Task: estimate the HSE06@PBE result for monoclinic LaNbO₆Pb₂ (space group C2/m).
Answer: calculated bandgap energy 3.02 eV

Q: What does GGA-PBEsol give for cubic BiFeO₆PbSr (space group F4̄3m) (at the lattice parameters of BaSrFeBiO₆)?
A: The largest local magnetic moment (spin contribution) is 2.438 μB.

Task: estimate the GGA-PBE result for a 2D sheet of Ge₂InS₅Sb (+1.2% in-plane biaxial strain) (remark: doubtful).
Answer: hole effective mass (harmonic mean over directions) 0.422 mₑ

Task: estimate the HSE06@PBE result for Al6As2PSb3 (space group Cm) (+0.75% shear strain between [100] and [010]).
Answer: calculated smallest valence-to-conduction band gap at the same k-point 1.060 eV